Calculated properties

r²SCAN run on Y8IrCu2 [No. 12] finished: calculated band gap = 0.00 eV
r²SCAN+U run on MgCoO3 [No. 2] finished: calculated band gap = 1.58 eV
HSE06 run on NiCl2·2H2O [No. 12] finished: calculated band gap = 4.42 eV
HSE06 run on Sr2Cu2GaAlO7 [Ima2] finished: calculated band gap = 3.59 eV
r²SCAN+rVV10 run on RbCdSbS3 [P21/m] finished: calculated band gap = 1.86 eV
HSE06 run on Pb2SnCl6 [No. 136] finished: calculated band gap = 3.27 eV
HSE06 run on Rb3Ag2MgF9 [P-3m1] finished: calculated band gap = 0.40 eV
HSE06 run on KThO(AsO4) [No. 15] finished: calculated band gap = 4.56 eV
HSE06 run on Tl2PdI4 [No. 123] finished: calculated band gap = 1.18 eV
HSE06 run on TlCuSe2 [I-42d] finished: calculated band gap = 0.00 eV
HSE06 run on Eu2GeB2O8 [No. 60] finished: calculated band gap = 3.14 eV
HSE06 run on Sc2SeS [R3m] finished: calculated band gap = 0.00 eV
HSE06 run on CePuIr2P2 [No. 164] finished: calculated band gap = 0.00 eV
HSE06 run on La4As2O3S6 [Iba2] finished: calculated band gap = 2.72 eV
HSE06 run on La2Nb2O5S2 [No. 139] finished: calculated band gap = 0.00 eV
HSE06 run on BaLaMnS4 [No. 63] finished: calculated band gap = 0.00 eV
HSE06 run on Hf2ON2 [Cc] finished: calculated band gap = 3.58 eV
HSE06 run on Ce3BiO4Cl4 [No. 25] finished: calculated band gap = 3.25 eV
HSE06 run on antipolar orthorhombic ZrO2 finished: calculated band gap = 5.38 eV; vs observed: ZrO2 (phase not stated): band gap 5.6 eV
HSE06 run on Rb2HfTeS2 [No. 63] finished: calculated band gap = 2.19 eV
HSE06 run on TlCrVCl6 [No. 163] finished: calculated band gap = 1.79 eV
r²SCAN+rVV10 run on Cs3Ru2As3 [No. 11] finished: calculated band gap = 0.00 eV
HSE06 run on AgPb(CO3)2 [No. 15] finished: calculated band gap = 1.35 eV
HSE06 run on Ba2La2Cu2Ti2O11 [P4/mmm] finished: calculated band gap = 2.66 eV